DFT results

(100) ScRu3Al2 surface [#65] / DFT (r2SCAN) (remark: on the ScRu side of (100), next to Ru and Sc) / r2SCAN activation energy for dissociation of adsorbed N2: 1.21 eV / r2SCAN saddle-point energy for N2 dissociation: -0.32 eV / r²SCAN co-adsorption energy of adjacent N2 fragments: -0.85 eV
(010) ThSi surface [#63] / DFT (r2SCAN) (remark: on (010), next to Si and Th) / r2SCAN activation energy for dissociation of adsorbed N2: 0.15 eV / r²SCAN co-adsorption energy of adjacent N2 fragments: -3.71 eV